DFT results

| Crystal | Symmetry | Theory | Formation energy [eV per atom] |
|---|---|---|---|
| CuBeSe2 | I-42d | DFT-PBEsol | -0.40 |
| YLaCS | No. 160 | DFT-HSE06 | -1.32 |
| Ti2CS | P63/mmc | DFT-r2SCAN | -1.43 |
| Ta3S2 | Aem2 | r2SCAN+rVV10 | -0.89 |